| crystal | symmetry | case | theory | remark | result |
|---|---|---|---|---|---|
| decomposition of surface-bound CHCHCHO to surface-bound CCHCHO and hydrogen adatom on Cu(111) | - | - | rev-vdW-DF2 | this method missed its lab check | activation barrier from the adsorbed reactant 0.99 eV |
| β-N₄Si₃ | - | magnesium–oxygen defect pair (Mg(Si)–O(N)), charge +1, spin 1, on the N site with 3 Si at a mean 1.74 Å, about C1 symmetry, nucleus: Si with 4 N at 1.72 to 1.74 Å, 4.11 Å from the atom with the most spin, mean of 2 alike | PBEsol on HSE06 geometries | the isotropic part lacks core polarization | isotropic ²⁹Si hyperfine coupling a 8.74 MHz; axial ²⁹Si hyperfine coupling b (A∥ = a + 2b) 0.03 MHz |
| amorphous SiCN:H with a hydrogen content of 39 at.% (simulation cell Si₃₆N₂₂C₂₈H₅₄) | - | reaction Si-N + NH3 → Si-NH2 + H-N of one molecule with one Si-N bond, at one representative 1.72 Å Si–N bond, attacked Si coordinated by 3 N and 1 C, leaving N by 1 H and 2 Si at 118° and 128° to that bond | r2SCAN+rVV10 | the glass is a bond-switching model; the highest of 2 saddles | calculated gap of the cell at Γ (at the transition state) 3.27 eV |
| (101)-oriented α-cristobalite SiO₂ with a single-silanol surface concentration of 4.9 × 10¹⁴ cm⁻² | - | N atom (in C4H12N2Si; bonded to 2 C and Si; N-C 1.45 Å, N-Si 1.69 Å) of the adsorbed product of the step O-SiH(NMe2)2* + H → O-SiH(NMe2)(NMeCH2)* + H2 (earlier: SiH(NMe2)3 binds at O-H and loses NMe2 as HNMe2), at a coverage of 0.61/nm² | r2SCAN on r2SCAN+rVV10 geometries | the product may have lower forms | Bader charge of N (ground state) -1.58 e; Bader charge of N (with the core hole, counting its charge) -1.34 e; adsorbate's gain of Bader electrons with the core hole (which overstates the charge transfer) 0.09 |
| cubic MgO | #225 | boron on the magnesium site (B(Mg)), 1×10²⁰ cm⁻³ defects in the +1 charge state, B displaced from the lattice site on relaxation, without phonon–carrier scattering | HSE06 (partly with r2SCAN force constants) + T-matrix and Boltzmann transport | the same calculation in r2SCAN missed its lab check on dopants that give free carriers | mean phonon-defect scattering rate from the mass change alone (2 THz) 0.027 ns⁻¹; mean phonon-defect scattering rate from the mass change alone (3 THz) 0.14 ns⁻¹; mean phonon-defect scattering rate from the mass change alone (4 THz) 0.43 ns⁻¹; mean phonon-defect scattering rate from the mass change alone (6 THz) 2.2 ns⁻¹; mean phonon-defect scattering rate from the mass change alone (8 THz) 9.2 ns⁻¹; mean phonon-defect scattering rate from the mass change alone (12 THz) 15 ns⁻¹ |
| a-In–Ga–Zn–O with cation ratio In:Ga:Zn = 2:1:3 | - | O vacancy (charge +1; the missing O was bonded to 2 In, 1 Ga and 1 Zn; nearest metals Ga at 1.8 Å, In at 2.3 Å, In at 2.4 Å, Zn at 2.5 Å and Ga at 3.2 Å) | LAK on r2SCAN geometries | not checked against measurements; a learned potential made the glass; it may ionize in a larger cell; this form is never the stable one in HSE06 | standard deviation of the whole ESR pattern from In, Ga and H hyperfine splittings 64.5 mT; standard deviation of the whole ESR pattern from In, Ga and H hyperfine splittings (without the nucleus that adds most) 47.6 mT; participation ratio of the spin (as a share of a cell of about 160 atoms) 0.097 |
| gaseous CoH2Cl⁻ | - | quartet, anion of: chlorodihydridocobalt | ωB97X-D3(BJ) | - | harmonic wavenumber (mode 1 of 6 in ascending order) 295 cm-1; harmonic wavenumber (mode 2 of 6 in ascending order) 337 cm-1; harmonic wavenumber (mode 3 of 6 in ascending order) 433 cm-1; harmonic wavenumber (mode 4 of 6 in ascending order) 537 cm-1; harmonic wavenumber (mode 5 of 6 in ascending order) 1349 cm-1; harmonic wavenumber (mode 6 of 6 in ascending order) 1422 cm-1 |
| gas-phase reaction InMe2(dmp) + NH3 → InMe2(NH2) + NMe2Pr | - | dmp: 3-dimethylaminopropyl | ωB97M(2)//PBE0-D3(BJ) | not checked against measurements; the barrier from the reactants' complex may be much higher | activation enthalpy at 298 K (one step, from separated reactants) 115.6 kJ/mol |
| second transition state in the aqueous cleavage of the Ge-O bond of Ge(OH)F2-OGe(OH)3 (a cluster model of GeO2) by acid hydrolysis with H3O⁺ | - | 3 further explicit waters, etchant at 1 mol/L, associative path; at this point: Ge-O forms | ωB97M-V/SMD//B3LYP-D4 | - | Ge-O Wiberg bond order (bond to the leaving group) 0.69; intrinsic atomic orbital charge on the central Ge 1.81 e; intrinsic atomic orbital charge on the leaving O -0.92 e; Ge-O Wiberg bond order (forming bond) 0.14 |
| NH₃* on Ru(0001) | - | supercell area of 1.02 nm² | RPBE//rev-vdW-DF2 | - | mean adsorption energy per adsorbate (negative if bound) (1.0 per nm²) -0.64 eV; mean adsorption energy per adsorbate (negative if bound) (2.0 per nm²) -0.57 eV; mean adsorption energy per adsorbate (negative if bound) (2.9 per nm²) -0.50 eV; mean adsorption energy per adsorbate (negative if bound) (3.9 per nm²) -0.44 eV; mean adsorption energy per adsorbate (negative if bound) (4.9 per nm²) -0.30 eV; mean adsorption energy per adsorbate (negative if bound) (5.9 per nm²) -0.21 eV |
| c-BN | - | sulfur on the nitrogen site (S(N)), q = +1 | r2SCAN meta-GGA | - | Bader charge of B (mean over 4 atoms 1.8 Å from the defect's centre) 2.13 e; Bader charge of N (mean over 12 atoms 2.6 Å from the defect's centre) -2.18 e |
| the gas-phase reaction Mo(cyclo[CH2CHCHCHCHCHCH])(CO)2 + cyclo[NHSiH2NHSiH2] → MoH(cyclo[CH2CHCHCHCHCHCH])(cyclo[NSiH2NHSiH2])(CO)2 | - | second reactant: a molecular model of a silazane ring of two Si; surface modeled: silicon nitride | r2SCAN-D4//ωB97X-D3(BJ) | not checked against measurements; a structure keeps a stray imaginary mode | reaction enthalpy at 298 K -50.1 kJ/mol |